dicobalt triselenide, thin film exposing the (0001) face, thickness ≈ 10 Å by rVV10 (remark: doubtful: the cells may differ in a second way, such as a distortion that only some of them made, so their differences needn't come from the stated change) -> DOS near E_F (about ±0.2 eV) 0.686 states/eV per atom
orthorhombic RbCa2Cl5(100) surface (space group Immm, no. 71), 10.5 Å thin film by HSE12 -> electron affinity χ 1.63 eV